DFT results

orthorhombic La5IrGa2 (space group Pbam) by r2SCAN meta-GGA -> rigidity modulus 17.5 GPa, modulus of elasticity in tension 46.8 GPa, Poisson's ratio 0.34, mass density 7.16 g/cm^3, hydrostatic bulk modulus 46.0 GPa, Ranganathan–Ostoja-Starzewski anisotropy index 0.93
rhombohedral AlCr3VS8 (space group R3m) by r2SCAN meta-GGA -> rigidity modulus 40.9 GPa, modulus of elasticity in tension 102 GPa, Poisson's ratio 0.25, mass density 3.43 g/cm^3, hydrostatic bulk modulus 68.4 GPa, Ranganathan–Ostoja-Starzewski anisotropy index 0.22
Mg2TiRh3 (space group P4/mmm) by r2SCAN meta-GGA -> rigidity modulus 75.4 GPa, modulus of elasticity in tension 194 GPa, Poisson's ratio 0.28, mass density 7.63 g/cm^3, hydrostatic bulk modulus 149 GPa, Ranganathan–Ostoja-Starzewski anisotropy index 0.04
monoclinic CoPt3Te8 (space group C2/m) by r2SCAN+rVV10 -> rigidity modulus 35.3 GPa, modulus of elasticity in tension 87.0 GPa, Poisson's ratio 0.23, mass density 9.43 g/cm^3, hydrostatic bulk modulus 42.6 GPa, Ranganathan–Ostoja-Starzewski anisotropy index 2.5
C16H20CuN14 (space group P-1) by r2SCAN+rVV10 -> rigidity modulus 7.5 GPa, modulus of elasticity in tension 20.0 GPa, Poisson's ratio 0.33, mass density 1.76 g/cm^3, hydrostatic bulk modulus 18.7 GPa, Ranganathan–Ostoja-Starzewski anisotropy index 4.8
rhombohedral TaTe2 (space group R-3m) by r2SCAN+rVV10 -> rigidity modulus 22.2 GPa, modulus of elasticity in tension 54.9 GPa, Poisson's ratio 0.23, mass density 8.75 g/cm^3, hydrostatic bulk modulus 31.9 GPa, Ranganathan–Ostoja-Starzewski anisotropy index 2.2 [measured: density 9.4 g/cm³ (rhombohedral)]
orthorhombic RbAl3P6O20 (space group C2221) by r2SCAN meta-GGA -> rigidity modulus 44.8 GPa, modulus of elasticity in tension 108 GPa, Poisson's ratio 0.21, mass density 2.91 g/cm^3, hydrostatic bulk modulus 61.3 GPa, Ranganathan–Ostoja-Starzewski anisotropy index 0.30
orthorhombic Ti3CoIr2Ga2Al (space group Amm2) by r2SCAN meta-GGA -> rigidity modulus 89.7 GPa, modulus of elasticity in tension 232 GPa, Poisson's ratio 0.29, mass density 9.57 g/cm^3, hydrostatic bulk modulus 186 GPa, Ranganathan–Ostoja-Starzewski anisotropy index 0.07